MnOF2 (P21/c)
functional: r2SCAN meta-GGA
density of states within about 0.4 eV of the Fermi energy: 0.240 states/eV per atom
spin polarization ratio near the Fermi energy: 100 %
maximum local spin moment: 4.012 μ_B

Ga5 N1 P4 (I-4)
functional: MACE-MPA-0+D3(BJ) (machine-learned potential)
Hill shear modulus: 42.51 GPa
VRH Young's modulus: 109.6 GPa
elastic stiffness c11: 133.1 GPa
elastic stiffness c12: 57.77 GPa
elastic stiffness c13: 67.90 GPa
elastic stiffness c33: 125.2 GPa

Fe6 Nb6 O23 S1 (P1)
functional: PBEsol+U
remark: not the ground state
maximum local spin moment: 4.395 μ_B

YPdGa2 (Cmcm), (010) surface, 5.0 Å film
functional: PET-MAD-S 1.6 (machine-learned potential)
γ_surf: 1.23 J/m²

SnSi3 (P-4m2), As substituting for Sn (site 2 of 2), 1 in 6
functional: DFT (PBEsol)
theoretical energy of the lowest unoccupied state relative to the highest occupied state: 0.000 eV

γ-H4NBr, sheet, 1L
functional: PET-OMat-S+D3(BJ) (machine-learned potential)
cleavage energy: 0.28 J/m²

Ir4 Ru5 (I4/mmm)
functional: SG4
density of states within about 0.2 eV of the Fermi energy: 0.917 states/eV per atom

Rb2LaBiS4 (P2/m), Ca substituting for La, 1 in 4
functional: DFT (PBEsol)
theoretical largest energy gap near the Fermi level: 1.944 eV
theoretical energy of the lowest unoccupied state relative to the highest occupied state: 0.000 eV

Pb1 Se5 Sr4 (I4/m)
functional: HSE06 hybrid DFT
theoretical minimum direct band gap: 2.768 eV

As1 Bi1 Ga4 P2 (P-42m)
functional: HSEsol
enthalpy of mixing ΔH_mix from the P-43m end members Ga4As3Bi and Ga4P3Bi: 2.771 meV/atom

In5Te2Se2S (R3m)
functional: SevenNet-l3i5 (machine-learned potential)
Hill shear modulus: 13.43 GPa
VRH Young's modulus: 35.67 GPa
elastic stiffness c11: 57.90 GPa
elastic stiffness c12: 29.70 GPa
elastic stiffness c13: 26.93 GPa
elastic stiffness c33: 37.91 GPa

P1 Sn1 Te2 Y4 (P2/m), neutral Te-site vacancy (site 1 of 2), 32-site supercell
functional: r2SCAN+SOC
density of states within about 0.4 eV of the Fermi energy: 0.383 states/eV per atom

Ir3 Mg1 Nb2 (P4/mmm), (110) surface plane, 4.1 Å thick film
functional: HSE03
remark: doubtful: it includes the strain energy of another functional's geometry
γ_surf: 2.16 J/m²

In1 N4 P1 Zn2 (Pmn2_1), Zr atom occupying an In lattice site, substitution level 1/4
functional: HSE06 hybrid DFT
remark: doubtful: the moment doesn't fit the electron count, so bands are partly filled on this k-mesh
theoretical largest energy gap near the Fermi level: 2.854 eV
theoretical energy of the lowest unoccupied state relative to the highest occupied state: 0.000 eV
net spin magnetisation per cell: 0.750 μ_B
maximum local spin moment: 0.488 μ_B

A15 Mo3Ge, Al atom occupying a Ge lattice site, doped with 12.5% aluminum
functional: DFT (PBEsol)
density of states within about 0.4 eV of the Fermi energy: 0.499 states/eV per atom

zirconia, (110) film, ~7 Å thick
functional: WC
EA: 2.62 eV